DFT results

Ca4Po3Te [Pm-3m] was studied in HSE06 (remark: doubtful: it includes the strain energy of another functional's geometry), where its energy relative to the composition-weighted average of CaPo and CaTe in their Fm-3m forms equals 4.092 meV per atom.
Within revTPSS, Ca2PoTe [P4/mmm] is found to have an energy relative to the composition-weighted average of CaPo and CaTe in their Fm-3m forms of 5.244 meV per atom.